HSE06 predicts that Rb2PoBr6 (space group I4/m) has an E_form of -1.25 eV per atom. r2SCAN predicts that Ge2TeSe4S2 (space group C2) (remark: doubtful: so small a gap may close between the k-points) has a theoretical band gap of 0.02 eV. PBEsol gives ScRuGe (space group P-62m) a basal-plane resistivity due to electron-phonon scattering at 300 K of 897.9 μΩ-cm, an e-ph resistivity at 300 K (I ∥ c) of 24.06 μΩ-cm, an electron-phonon coupling parameter of 0.346 and an electron mean free path λ (300 K) of 4.212 nm. r2SCAN predicts that Ni4Mn3Cu (space group Fmm2) has a magnetic moment per atom of 1.74 μB per atom.